Computed values

triclinic Hg₄ZnTe₅ (P1, triclinic) was studied in optB88-vdW, where its calculated band gap Eg equals 0.00 eV.
Within GGA-PBEsol, a slab cut parallel to the (001) plane of HfC (slab thickness of about 14 Å) is found to have a DOS near EF (about ±0.2 eV) of 0.129 states/eV per atom.
monoclinic TaNbP₄ (Cm, monoclinic) was studied in PW91, where its calculated band gap Eg equals 0.00 eV.
Within LDA, the orthorhombic CoAuSi₂ (100) surface (Pmn2₁, orthorhombic) (7.0 Å thick film) is found to have an E_vac − EF of 5.02 eV.
AlInB4N3P3 (Cm) was studied in PET-OMat-S (machine-learned potential) (remark: doubtful: the cell and its end members may not have kept one structure), where its alloy formation enthalpy from the Cm parent compounds Al₂B₄N₃P₃ and In₂B₄N₃P₃ equals 47.40 meV atom⁻¹.
Within rVV10, a nanosheet of orthorhombic Ge₂SSe (Pmc2₁, orthorhombic) (layer number N = 1) is found to have an avg. NN distance rNN of 2.499 Å, a vertical distance between the top and bottom atoms of 2.532 Å, an a-axis lattice constant of 3.881 Å and a cell length b of 4.377 Å.
A nanosheet of Cr₂ICl₅ was studied in r²SCAN, where its magnetization M equals 0.75 μB per atom.
Within r²SCAN, selenium-site chlorine in a sheet of MoSSe (12.5% Cl doping) is found to have an electron affinity (EA) of 4.27 eV.
A nanosheet of rhombohedral Bi₂Te₃ (R3̄m, rhombohedral) (3-layer stack) was studied in PBE+D3(BJ), where its avg. NN distance rNN equals 3.099 Å, its vertical distance between the top and bottom atoms equals 27.82 Å and its average interlayer spacing equals 10.14 Å.
the hexagonal MgAu₂Al (101̄0) surface (P6₃/mmc, hexagonal) (11.5 Å thick film) was studied in r2SCAN+D3(BJ)-ATM, where its E_vac − EF equals 4.17 eV.
Within r²SCAN, germanium-site arsenic in orthorhombic Pt₂GeSi (Pmma, orthorhombic) (1 of 8 replaced) is found to have a DOS near EF (about ±0.4 eV) of 0.225 states/eV per atom.
Antimony-site germanium in rhombohedral InAlPSb (R3m, rhombohedral) (1 of 7 replaced) was studied in r²SCAN, where its a-axis lattice constant equals 4.231 Å, its length of lattice vector c equals 20.90 Å, its average nearest-neighbor distance at the 4-coordinate dopant site equals 2.503 Å and its relative change in volume per atom equals -1.675 %.
Within r²SCAN, neutral hydrogen at an interstitial site in tetragonal SrN₂ (I4/mmm, tetragonal) (24-atom supercell) is found to have a maximum atomic displacement in the host lattice of 0.138 Å.
tetragonal Sr₂HfNbO₆ (P4/mmm, tetragonal) was studied in GGA-PBE, where its DOS near EF (about ±0.4 eV) equals 0.249 states/eV per atom.
A neutral vacancy on the magnesium sublattice (6-fold site) in monoclinic Mg₄ZrTiO₈ (C2/m, monoclinic) (relative to the pure elements, supercell of 28 atoms) was studied in GGA-PBEsol, where its ΔEf equals 8.44 eV.
Within r2SCAN+D3(BJ), a sheet of rhombohedral Sb2Se3 (R-3m) (2 layers) is found to have a cleavage energy Ecl of 0.33 J m⁻².